Calculations on Pt2Si(112) [I4/mmm] covered by ScRh3(100) [Pm-3m], fit 3 with r2SCAN+rVV10 yield a work of separation of 3.94 J/m², a shortest distance across of 2.28 Å and a contact potential of -0.846 eV. With r2SCAN with HSE06 band edges, we obtain for Cd on top of Ga2AsP(001) (remark: this method failed a lab check: a barrier's change between two contacts on one III–V crystal; this method failed a lab check: a barrier's change between two nitrides or other such compounds on Si or Ge) an electron barrier of 1.43 eV and a hole barrier of 0.377 eV. With r2SCAN+rVV10 with HSE06 band edges, we obtain for HfO2(110) [Fm-3m]/NdAlO3(01-12) [R-3c] (remark: 4f levels left out) a valence offset (film less substrate) of -0.762 eV and a conduction offset (film less substrate) of -1.01 eV. Calculations on Cs(110) [Im-3m] covered by NbP(101) [I4_1md] with r2SCAN+rVV10 yield a work of separation of 1.33 J/m², a shortest distance across of 3.24 Å and a contact potential of 3.31 eV. With HSE06 with spin–orbit coupling, we obtain for the GaSb/In0.75Al0.0625Ga0.1875As heterojunction, coherently strained to (001)-oriented GaSb an electron barrier from the first layer into the second of -0.806 eV, a hole barrier from the first layer into the second of 0.516 eV, a calculated first layer's gap of 0.589 eV and a calculated second layer's gap of 0.299 eV. With r2SCAN+rVV10, we obtain for NiAl(110) on Ti2N(110) (anti-rutile structure) a work of separation of 2.90 J/m², a work of adhesion (at most twice the metal's surface energy) of 2.90 J/m² and a spacing of 1.76 Å. With r2SCAN+rVV10, we obtain for an In(101) coating on baddeleyite-type ZrO2(−111) a spacing of 2.22 Å. When Au on ZrO2 is measured, the Schottky barrier for electrons is 3.5 eV (ALD film on (100) Si, internal photoemission). Calculations on an Au(001) coating on polar orthorhombic hafnia-type ZrO2(100) with r2SCAN+rVV10 with HSE06 band edges yield an electron barrier of 1.88 eV. With r2SCAN+rVV10, we obtain for Fd-3m La2Hf2O7(110) on P42/mnm TiO2(100) a work of separation of 0.982 J/m², a shortest distance across of 1.80 Å and an interface dipole of -1.80 eV. With r2SCAN+rVV10, we obtain for ScVO4(101) [I4_1/amd] covered by Au(110) [Fm-3m] (remark: this method failed a lab check: work of separation) a work of separation of 0.702 J/m². Calculations on C2/m Nb6C5(11-1) on Fm-3m TiC(100) with r2SCAN+rVV10 yield a work of separation of 3.14 J/m², a shortest distance across of 2.08 Å and a contact potential of -0.996 eV. With r2SCAN+rVV10 with HSE06 band edges, we obtain for Si(111) [Fd-3m]/ScAl3N4(010) [Cm] [wurtzite (11-20)] a valence offset (film less substrate) of 2.71 eV and a conduction offset (film less substrate) of -1.22 eV.